rev-vdW-DF2//r²SCAN+rVV10 predicts that the reaction [C2H4O]H* + MoO2Cl2 → [C2H4O]MoO2Cl* + HCl at a full inhibitor layer of ethanol (bound by EtOH → C2H5O* + ½ H2; 4.2 per nm²) on clean (111) facet of Pt (lateral cell area: 1.67 nm²) (remark: not checked against measurements; an unconfirmed saddle; the reference layer relaxed to a lower form) has a transition-state energy (relative to the separated reactants) of 0.04 eV and an activation barrier (from the adsorbed state) of 0.40 eV.